Task: estimate the LDA result for a freestanding sheet of monoclinic Sn3S2Se4 [Cm, no. 8] (1 monolayer).
Answer: cleaving energy 0.22 J m⁻²

Task: estimate the HSE06@PBE result for the trigonal AlGaIn2P4(11-20) surface [P3m1, no. 156] (10.1 Å slab).
Answer: calculated band gap 2.17 eV
Experiment gives bulk Al0.25Ga0.25In0.5P (alloy, F-43m) a band gap of 2.25 eV (disordered alloy, at direct-indirect crossover composition).